Th2Sb2N in #164 by r2SCAN → volumetric mass density 8.79 g/cm³, crystal binding energy relative to isolated atoms 5.09 eV atom⁻¹, total density of states (TDOS) at EF 0.473 per eV per atom
AlLi2ON in #160 by r2SCAN → volumetric mass density 2.55 g/cm³, crystal binding energy relative to isolated atoms 4.64 eV atom⁻¹
Nb2CuNaS4 in #166 by r2SCAN → volumetric mass density 4.63 g/cm³, crystal binding energy relative to isolated atoms 4.88 eV atom⁻¹
NaCuO2 in C2/m by r2SCAN → volumetric mass density 4.32 g/cm³, crystal binding energy relative to isolated atoms 3.82 eV atom⁻¹
bcc tungsten by PBE → volumetric mass density 18.92 g/cm³, energy above the lowest-energy combination of other phases -1 meV/atom, crystal binding energy relative to isolated atoms 8.40 eV atom⁻¹, total density of states (TDOS) at EF 0.43 per eV per atom; vs observed: density 19.3 g/cm³ (cubic), cohesive energy 203 kcal/mol, or 8.8 eV per atom (298 K)
bismuth scandate (BiScO3) in #148 by r²SCAN+D4 → volumetric mass density 6.49 g/cm³, energy above the lowest-energy combination of other phases 78 meV/atom
Rh2ULi2 in #139 by r2SCAN → volumetric mass density 9.19 g/cm³, energy above the lowest-energy combination of other phases 73 meV/atom, crystal binding energy relative to isolated atoms 4.27 eV atom⁻¹, total density of states (TDOS) at EF 0.65 per eV per atom
GaRhPt2 in #129 by PBE → volumetric mass density 15.62 g/cm³, energy above the lowest-energy combination of other phases 104 meV/atom, crystal binding energy relative to isolated atoms 5.16 eV atom⁻¹, total density of states (TDOS) at EF 0.95 per eV per atom
lithium tellurate (Li2TeO4) in #15 by r2SCAN → volumetric mass density 4.53 g/cm³, energy above the lowest-energy combination of other phases -55 meV/atom, crystal binding energy relative to isolated atoms 4.08 eV atom⁻¹; vs observed: Li2TeO4 (tetragonal, distorted inverse spinel, P4122): density 4.48 g/cm³ (measured density)
DyCa2Si3 in #63 by r2SCAN → volumetric mass density 3.97 g/cm³, energy above the lowest-energy combination of other phases 29 meV/atom, total density of states (TDOS) at EF 0.41 per eV per atom
wurtzite-stannite CZGS in #31 by r2SCAN → volumetric mass density 4.41 g/cm³, energy above the lowest-energy combination of other phases 0 meV/atom, crystal binding energy relative to isolated atoms 3.68 eV atom⁻¹; vs observed: density 4.37 g/cm³ (orthorhombic wurtz-stannite, observed)
ScWO4F in C2/c by r2SCAN → volumetric mass density 4.63 g/cm³, crystal binding energy relative to isolated atoms 6.50 eV atom⁻¹